Calculated properties

- Ir2MgO6 (P42/mnm): r²SCAN formation enthalpy -1.35 eV per atom
- anti-Th3P4-type Bi3La4 (2 1 1) surface: r²SCAN+rVV10 surface energy σ 0.94 J/m²
- CsZnF4 (C2/c): HSE06 calculated minimum direct band gap 1.85 eV
- AgAlO8Si3 (1 0 -1) surface (P-1): r²SCAN surface energy σ 1.22 J/m²
- Al5HoNi2 (Immm), Ni(i): r²SCAN (remark: 4f moments left out) Eb of one added Ni atom -0.40 eV, V(host + one Ni atom) − V(host) 10.9 Å³, change in total magnetization of the cell upon insertion of one Ni atom 0.00 μ_B
- ZrSi2-type HfSi2, Re at infinite dilution: r²SCAN ΔH_sol(Re) 1.24 eV, dissolution energy of rhenium at saturation 2.40 eV, ΔV_rel(Re) -6.1 Å³
- ordered InAs0.75P0.25 (Pmm2): r²SCAN+rVV10 mass per unit volume 5.41 g/cm^3, decomposition energy ΔEd (compound minus competing phases) 2 meV atom⁻¹, cohesive energy 3.27 eV per atom
- In3MgO16Ru4 (P2), neutral V(O): r²SCAN net moment change per monovacancy (ΔM_vac) 0.28 μ_B
- AlB8NbTi2 (0001) surface (P6/mmm): r²SCAN surface energy σ 1.44 J/m²
- N6Sc5Ti (1 3 1) surface (C2/m): r²SCAN (remark: on (131), with the saddle 0.06 eV below the gas) r2SCAN E_act for surface dissociation of NH3 (gas-phase initial state) 0.00 eV
- AlMg8O32Sc15 (R-3m): r²SCAN0 formation enthalpy -3.61 eV per atom
- AlBaInSe4 (P4/nbm): r²SCAN+rVV10, without spin-orbit coupling, at 300 K electron effective mass for density of states calculations 0.32 m_e, hole DOS mass 2.24 m_e
- Pt2Ta (1 0 0) surface (Cmcm): r²SCAN surface energy σ 2.44 J/m²
- Ba2N2Zn (I4/mmm): QSGW minimum direct band gap (QSGW) 2.29 eV
- As23Cd12Co (P1): r²SCAN+rVV10 total magnetic moment per atom 0.00 μB per atom
- BCuHg2Se4 (I-4): HSE06 calculated minimum direct band gap 0.76 eV, mass per unit volume 7.30 g/cm^3, decomposition energy ΔEd (compound minus competing phases) 25 meV atom⁻¹